First-principles data

a bilayer of GaSe-type Ga2SSe (S-Ga-Ga-Se from the bottom) on SnS2 in AbC CaaC stacking (sites lettered from the bottom, anions in capitals, strained to a common lattice) was studied in r2SCAN+rVV10 (remark: not checked against measurements), where its energy relative to AbC AbbA stacking equals 70.13 meV per unit cell, its van der Waals gap (distance between facing atomic planes) equals 3.804 angstrom and its potential step (top vacuum minus bottom vacuum) equals 230.8 mV.